According to GGA-PBEsol, Ti3AlCo4 (Im-3m) (remark: doubtful) has a ΔH_mix relative to TiCo (Pm-3m) and AlCo (Pm-3m) of -25.98 meV atom⁻¹.

At the MS2 level, cubic TiAl3Co4 (Im-3m) (remark: doubtful: it includes the strain energy of another functional's geometry) shows a ΔH_mix relative to TiCo (Pm-3m) and AlCo (Pm-3m) of 7.482 meV atom⁻¹.